Calculated properties

According to r2SCAN+rVV10, RhCo3 (P-6m2) (uniaxially strained by -1% along [0001]) has a total magnetic moment per atom of 1.49 Bohr magnetons per atom.
According to LDA+U+SOC, zircon-type gadolinium orthovanadate ((100) biaxial strain, ε = -1.5%) has a total magnetic moment per atom of 1.16 Bohr magnetons per atom.
According to PBEsol, MnFe3Co (I4mm) (remark: doubtful: the cells may be in different spin or electronic states, so their differences needn't come from the stated change) has a total magnetic moment per atom of 1.94 Bohr magnetons per atom.
According to vdW-DF-C09, Fe7Pt (Pmmm) has a total magnetic moment per atom of 2.22 Bohr magnetons per atom.
According to GAM, Ce2S2Cl5 (Cmmm) has a total magnetic moment per atom of 0.00 Bohr magnetons per atom.
According to MS0, Nb2MoReSe8 (P3m1) (at the lattice parameters of Nb2MoReS8) has a total magnetic moment per atom of 0.03 Bohr magnetons per atom.
At the AM05 level, B20-type manganese monogermanide (uniaxially strained by +3% along [001]) shows a total magnetic moment per atom of 0.97 Bohr magnetons per atom. Experimentally, unstrained MnGe (B20, P213) has a saturation moment per atom of 0.95 μB (in a saturating field, 5 K, approximate; field-induced technical saturation above about 13 T, helimagnet, magnetization curves).
According to WC, Cs2LiFeCl6 (Fm-3m) (remark: not the ground state) has a total magnetic moment per atom of 0.50 Bohr magnetons per atom.